Computed values

Calculations on WOsIr₂ [Pmmn, No. 59] with r²SCAN yield a shear modulus of 235 GPa and an elastic modulus of 587 GPa. Calculations on Mo₆Ni₃GaN₂ [R32, No. 155] with r²SCAN yield a cell volume per atom of 12 Å3/atom. Calculations on a (0001)-oriented Ca₂MnZr₃O₉ surface [P-3, No. 147] (on: cation) with r²SCAN yield an adsorption energy of H₂O at a cation site of -0.76 eV, an adsorption energy of NH₃ at a cation site of -0.93 eV and an adsorption energy difference (H₂O minus NH₃) at a metal or metalloid cation site of 0.16 eV. With r²SCAN, we obtain for Hg3Ge20Si3 [Pm-3n] a cell volume per atom of 23 Å3/atom. With r²SCAN, we obtain for a (100)-oriented CuGaPb₂ surface [I4/mcm, No. 140] (remark: perhaps lowered by a distortion) a surface energy per unit area of 0.3 J/m^2. Calculations on CaMnPt6Al2 [I4/mmm] with r²SCAN yield a net spin moment of 0.0 μB per atom. With r²SCAN, we obtain for the (010) surface of TaW2Ga2B4 [Immm] a WF of 4.1 eV. With HSE, we obtain for In₉B₂₈N₃₇ [P3, No. 143] a computed band gap of 0.7 eV.